According to r²SCAN+rVV10, orthorhombic Bi1 Ca2 Eu1 Na3 Sb2 (Amm2, #38) has a volume of 29.5 Å³/atom. According to r²SCAN, BaPdZn2 (Cmcm) has a nearest neighbours (Pd–Zn) of 2.59 Å and a nearest neighbours (Ba–Pd) of 3.09 Å. At the r²SCAN level, orthorhombic cerium iridium germanide (Ce2Ir3Ge5) (Ibam, #72) shows an electrons per atom (filled shells, Ce 5d) of 2.3, a band centre from the Fermi level (filled shells, Ce 5d) of -2.95 eV, an electrons per atom (filled shells, Ce 4f) of 1.1, a band centre from the Fermi level (filled shells, Ce 4f) of -0.42 eV, an electrons per atom (filled shells, Ir 5d) of 8.0 and a band centre from the Fermi level (filled shells, Ir 5d) of -3.20 eV. At the r²SCAN level, orthorhombic Ca2 Cl1 O4 V1 (Pbcm, #57) shows a field gradient Vzz (V) of 4.13 ×10²¹ V/m², a field gradient's asymmetry (V) of 0.02, a quadrupole coupling size (V) of 5.20 MHz, a highest NQR line (V) of 1.11 MHz, a field gradient Vzz (Cl) of -4.45 ×10²¹ V/m² and a field gradient's asymmetry (Cl) of 0.27. At the r²SCAN+rVV10 level, monoclinic P1 Se2 Sn1 Y4 (P2/m, #10) shows a volume of 25.1 Å³/atom. According to r²SCAN shifted to the HSE06 gap, monoclinic magnesium manganese sulfide (Mg3MnS4) (P2/c, #13) has a refractive index at long wavelengths of 2.30, an electronic permittivity of 5.27, a refractive index at 589 nm of 2.38, a birefringence at long wavelengths of 0.004, a birefringence at 589 nm of 0.005 and a Abbe number of 22. According to r²SCAN+U, RbIn2CrF6 (Pnnm) has a volume of 18.8 Å³/atom. At the r²SCAN level, tetragonal V-Mn-Rh compound V3Mn2Rh (P4/mmm, #123) shows a states at the Fermi level per eV per atom of its element (V 3d) of 0.62, a states at the Fermi level per eV per atom of its element (Mn 3d) of 0.40 and a states at the Fermi level per eV per atom of its element (Rh 4d) of 0.45.